First-principles data

With SevenNet-0 (machine-learned potential), we obtain for La₄P₃Se [I4/mmm] an elastic constant C44 of 22.10 GPa, a VRH Poisson's ratio of 0.306, a vL (polycrystal) of 4.526 km/s, a speed of sound (shear waves, polycrystal) of 2.390 km/s and an elastic-constant Debye temperature TD of 262.4 K.
With r²SCAN, we obtain for BaSr3Ni4Si4 [I4mm] (at 2 GPa) a lattice parameter a of 5.642 Å, a lattice parameter c of 17.24 Å, a calculated density of 4.523 g/cm3, a mean distance to the closest neighbouring atom of 2.577 Å, a shortest Ba–neighbor distance in the first coordination shell of 3.297 Å and a longest Ba bond length in the first coordination shell of 3.995 Å.
Calculations on monoclinic WO₃ [P2₁/c] (-1% uniaxial strain along [100]) with r²SCAN (remark: doubtful: the cell's symmetry or starting geometry may have kept it from a lower structure; without LO-TO splitting) yield a highest Γ-point phonon frequency of 1078 cm-1.
With HSE06, we obtain for Sc₃As₂ [R3̄m] (remark: without LO-TO splitting) a highest Γ-point phonon frequency of 349 cm-1.
Calculations on HfTe [P6̄m2] with HSE06 yield an average DOS within approximately ±0.2 eV of the Fermi level of 0.082 states/eV per atom.
With LDA, we obtain for RhNiCu₂ [Pmm2] a magnetic moment per atom of 0.00 Bohr magnetons per atom.
Calculations on ilmenite LiNbO₃ (-1% biaxial strain in the (11-20) plane) with r²SCAN yield a lowest zone-centre optic mode frequency (negative when imaginary) of 175.8 cm-1.
With r²SCAN, we obtain for InAl2N3 [P-3m1] a lattice parameter a of 3.001 Å, a lattice parameter c of 7.454 Å, a calculated density of 6.021 g/cm3, a mean distance to the closest neighbouring atom of 2.096 Å, a shortest In–neighbor distance in the first coordination shell of 2.268 Å and a longest In bond length in the first coordination shell of 2.268 Å.
Calculations on CsRb₅Au₂Br₄ [C2/m] (-1.5% biaxial strain in the (001) plane, other dimensions held) with evGW@r2SCAN yield a calculated Eg (direct) of 5.968 eV.
With HSE12s, we obtain for Mo₆N [P3̄1m] a calculated band gap Eg of 0.00 eV.
Calculations on CsKNaAs [P3̄m1] with PBEsol (remark: without LO-TO splitting) yield a highest Γ-point phonon frequency of 157 cm-1.
With PBEsol, we obtain for InPS₃Se [P1] a static dielectric constant of 10.1.
With vdW-DF3-opt2, we obtain for MgZn4SSe4 [I-4m2] an average volume per atom of 22.8 A^3/atom.
With GW (G0W0@r2SCAN), we obtain for Pb₃SnTe₄ [P4/mmm] a calculated Eg (direct) of 0.660 eV.
Calculations on Cd₃Be₂Se₂Te₃ [R3m] with r²SCAN yield a calculated density of 5.380 g/cm3, a mean distance to the closest neighbouring atom of 2.561 Å, a lattice parameter a of 4.239 Å, a lattice parameter c of 53.31 Å and a mean Be-site bond distance (CN = 4) of 2.511 Å.
Calculations on Mg₂CuAgSb₂ [P4̄m2] with LDA yield an average DOS within approximately ±0.4 eV of the Fermi level of 0.132 states/eV per atom and an excess enthalpy over a mechanical mixture of F4̄3m MgAgSb and F4̄3m MgCuSb of 5.233 meV/atom.